First-principles data

| Crystal | Space group | Functional | Result |
|---|---|---|---|
| CaNi3SiB | P6/mmm | DFT-r2SCAN | density 5.67 g/cm³; energy above competing phases -8 meV/atom; cohesive energy 4.99 eV/atom; states at Fermi level 0.35 per eV per atom |
| NaAlSn2S6 | Fdd2 | DFT-r2SCAN | density 2.96 g/cm³; energy above competing phases 39 meV/atom; cohesive energy 3.70 eV/atom |
| ReMnSi | P-3m1 | DFT-r2SCAN | density 11.47 g/cm³; energy above competing phases 69 meV/atom; cohesive energy 5.38 eV/atom; states at Fermi level 0.38 per eV per atom |
| NdCu2O4 | C2/c | DFT-PBE | density 6.65 g/cm³; energy above competing phases -52 meV/atom; states at Fermi level 0.11 per eV per atom |